Calculated properties

Formula, System, Theory, Remark, Result
gas-phase ligand exchange Rh(hfac)(CO)2 + SiH2Cl2 → RhCl(CO)2 + SiH2ClOC(CF3)(CHC(CF3)(O)), hfac: hexafluoroacetylacetonate, ωB97X-D3(BJ), -, reaction entropy at 298 K and 1 bar 35.7 J/(mol K); zero-point contribution to the reaction enthalpy -1.1 kJ/mol
gas-phase ligand exchange AlF3 + Si(CH3)3(N(CH3)2) → Al(N(CH3)2)F2 + SiF(CH3)3, -, ωB97X-D3(BJ), -, reaction entropy at 298 K and 1 bar 1.9 J/(mol K); zero-point contribution to the reaction enthalpy 0.5 kJ/mol
gas-phase reaction Mn(CF3)(CO)5 → Mn(CF3)(CO)4 + CO, -, PBE0-D3(BJ), this method missed its lab check, reaction entropy at 298 K and 1 bar 161 J/(mol K)
gas-phase reaction CoCp2 + C6H5OH → Co(OC6H5)Cp + CpH, "second reactant: a molecular model of a phenolic hydroxyl; surface modeled: an oxidised carbon mask, or a resist", ωB97X-D3(BJ), a ground state's spin is unsure, reaction entropy at 298 K and 1 bar 28.9 J/(mol K); zero-point contribution to the reaction enthalpy -2.8 kJ/mol
insertion reaction IrH(CO)4 + SiCl2 → Ir(SiHCl2)(CO)4 in the gas phase, -, ωB97X-D3(BJ), -, reaction entropy at 298 K and 1 bar -174.5 J/(mol K); zero-point contribution to the reaction enthalpy 6.7 kJ/mol
gas-phase abstraction Ir(MeCp)(chd) + O → Ir(cyclo[CH2CHCHCHCHCH])(MeCp) + OH, "chd: 1,3-cyclohexadiene", ωB97X-D3(BJ), -, reaction entropy at 298 K and 1 bar 32.0 J/(mol K); zero-point contribution to the reaction enthalpy -16.0 kJ/mol
gas-phase protolysis Ni(EtCp)2 + HI → Ni(EtCp)I + EtCpH, EtCpH: 1-ethylcyclopentadiene, ωB97X-D3(BJ), -, reaction entropy at 298 K and 1 bar 49.9 J/(mol K); zero-point contribution to the reaction enthalpy 12.8 kJ/mol
gas-phase protolysis Ir(CH2CHCHCH2)Cp + HCOOH → Ir(CH2CHCHCH2)(HCOO) + CpH, -, ωB97X-D3(BJ), -, reaction entropy at 298 K and 1 bar 15.3 J/(mol K); zero-point contribution to the reaction enthalpy -4.1 kJ/mol
insertion reaction SiH2I2 + GeH2 → GeH3SiHI2 in the gas phase, -, ωB97X-D3(BJ), -, reaction entropy at 298 K and 1 bar -148.2 J/(mol K); zero-point contribution to the reaction enthalpy 12.1 kJ/mol
Ti(CH3)Cl3 + SiH2Cl2 → TiHCl3 + SiHCl2CH3 (gas-phase ligand exchange), -, ωB97X-D3(BJ), -, reaction entropy at 298 K and 1 bar 4.6 J/(mol K); zero-point contribution to the reaction enthalpy 0.5 kJ/mol
gas-phase reaction SiHCl2F + HF → SiHClF2 + HCl, -, ωB97X-D3(BJ), -, reaction entropy at 298 K and 1 bar 1.2 J/(mol K); zero-point contribution to the reaction enthalpy -3.3 kJ/mol
gas-phase ligand exchange MoCp(CO)2(NO) + Al(CH3)3 → Mo(CH3)(CO)2(NO) + Al(CH3)2Cp, -, ωB97X-D3(BJ), -, reaction entropy at 298 K and 1 bar 29.8 J/(mol K); zero-point contribution to the reaction enthalpy -6.5 kJ/mol
oxidative addition Ir(CH2CHCH2)(CO)3(g) + NH3(g) → IrH(CH2CHCH2)(NH2)(CO)3(g), -, ωB97X-D3(BJ), -, reaction entropy at 298 K and 1 bar -132.4 J/(mol K); zero-point contribution to the reaction enthalpy 2.3 kJ/mol
"gas-phase oxidative addition of Cl2 to the N,N'-dimethylacetamidinate complex Rh(Me-amd)(CO)2, forming Rh(Me-amd)Cl2(CO)2", "Me-amd: N,N'-dimethylacetamidinate", ωB97X-D3(BJ), "a species has a lower, rearranged form; the path may end in a higher isomer of the product", reaction entropy at 298 K and 1 bar -158.9 J/(mol K); zero-point contribution to the reaction enthalpy 6.0 kJ/mol
gas-phase abstraction Mo((CH3)3CN)2(N(CH3)2)2 + OH → Mo(CH3C(CH2)(CH3)N)((CH3)3CN)(N(CH3)2)2 + H2O, -, ωB97X-D3(BJ), "a species has a lower, rearranged form", reaction entropy at 298 K and 1 bar 19.2 J/(mol K); zero-point contribution to the reaction enthalpy -4.9 kJ/mol
the gas-phase addition CrO2Cl2 + SiH2Cl2 → CrO(SiH2ClO)Cl3, -, ωB97X-D3(BJ), -, reaction entropy at 298 K and 1 bar -162.9 J/(mol K); zero-point contribution to the reaction enthalpy 3.0 kJ/mol
oxidative addition CuI(g) + H2O(g) → CuH(OH)I(g), -, ωB97X-D3(BJ), "a species has a lower, rearranged form; a species is a high-lying triplet, not what would really form", reaction entropy at 298 K and 1 bar -99.4 J/(mol K); zero-point contribution to the reaction enthalpy -11.2 kJ/mol
gas-phase reaction Ti(OMe)3(OiPr) → Ti(OMe)3 + OiPr, -, PBE0-D3(BJ), not checked against measurements, reaction entropy at 298 K and 1 bar 188 J/(mol K)
"gas-phase oxidative addition of CH3CH2I to the N,N'-dimethylacetamidinate complex Ir(Me-amd)(CO)2, forming Ir(Me-amd)(C2H5)I(CO)2", "Me-amd: N,N'-dimethylacetamidinate", ωB97X-D3(BJ), the path may end in a higher isomer of the product, reaction entropy at 298 K and 1 bar -190.9 J/(mol K); zero-point contribution to the reaction enthalpy 5.9 kJ/mol
reaction TaI5(g) + SiHCl3(g) → Ta(SiCl3)I4(g) + HI(g), -, ωB97X-D3(BJ), an atom bridges the metal and another atom in the product, reaction entropy at 298 K and 1 bar -19.8 J/(mol K); zero-point contribution to the reaction enthalpy -8.0 kJ/mol
the gas-phase protolysis In(CH3)3 + CH3SH → In(CH3S)(CH3)2 + CH4, -, ωB97X-D3(BJ), -, reaction entropy at 298 K and 1 bar -29.1 J/(mol K); zero-point contribution to the reaction enthalpy 7.7 kJ/mol
PtCl2(CO)2 + In(CH3)3 → Pt(CH3)Cl(CO)2 + In(CH3)2Cl (gas-phase ligand exchange), -, ωB97X-D3(BJ), -, reaction entropy at 298 K and 1 bar -0.7 J/(mol K); zero-point contribution to the reaction enthalpy 5.4 kJ/mol
gas-phase reaction SiH(CH3)2(OH) + H2O → SiH(CH3)(OH)2 + CH4, -, ωB97X-D3(BJ), -, reaction entropy at 298 K and 1 bar -14.4 J/(mol K); zero-point contribution to the reaction enthalpy 3.2 kJ/mol
CoCl2 + AlH(CH3)2 → CoHCl + Al(CH3)2Cl (gas-phase ligand exchange), -, ωB97X-D3(BJ), -, reaction entropy at 298 K and 1 bar 5.2 J/(mol K); zero-point contribution to the reaction enthalpy -0.7 kJ/mol